{"formula": "initially clean W(110) with 10.6 Cl atoms added per nm²", "case": "recoil ejection of WCl from the surface, one run with WCl recoiling as a unit at an initial 10.86 eV along the outward normal, bound to the surface by 10 W–W bonds, its W starting 2.38 Å below the uppermost atom, 0.85 nm² supercell at 0 K", "xc": "r2SCAN molecular dynamics", "kinetic energy of the WCl along the normal (at 181.91 fs) [eV]": 1.91, "kinetic energy of the WCl along the normal (at 217.63 fs) [eV]": 2.11, "kinetic energy of the WCl along the normal (at 257.82 fs) [eV]": 1.49, "kinetic energy of the WCl along the normal (at 311.41 fs) [eV]": 0.60}